First-principles data

Compound; Symmetry; System; Method; MFA antiferromagnetic ordering temperature T_N from disordered magnetic moments [K]
Fe6GaAl5; Cmmm, orthorhombic; transition: Néel; r2SCAN disordered spins; 1616